Calculated properties

Formula & System & Theory & Remark & Δ_rE for separately adsorbed species [eV] \\
\hline
the reaction HCOOH* → COOH* + H* on Ru(0001) precovered with 1.9 (MeCp) per nm² & 1.59 nm² cell & optB88-vdW//rev-vdW-DF2 & not checked against measurements & -0.86 \\
Rh(CH2CHCH)(ads) → Rh(ads) + CH2CHCH(ads) on Rh(100) & - & RPBE//rev-vdW-DF2 & this method puts whole depositions too far uphill & 0.06 \\
HCOOH* dissociation to COOH* + H* on N(CH3)2/Mo(110) with 4.5 N(CH3)2 species/nm² & periodic surface cell of 1.12 square nanometres & RPBE//rev-vdW-DF2 & not checked against measurements; the layer rearranges into a higher form than its reference, and a lower one may exist & -0.59 \\
elementary step CHCCCHCCHO* + O* → CHCCCHCCO* + OH* on Ir(100) & - & optB88-vdW//rev-vdW-DF2 & not checked against measurements & -0.10 \\